r²SCAN+rVV10 shifted to the HSE06 gap predicts that Y2CuScTe5 in Cmc21 has a zero-frequency electronic refractive index of 3.57, an ion-clamped dielectric constant of 12.8, a refractive index at a wavelength of 589 nm of 4.02, a long-wavelength birefringence of 0.038, a birefringence at a wavelength of 589 nm of 0.462 and a photon energy hν at the 1 per micron onset of direct absorption of 1.04 eV.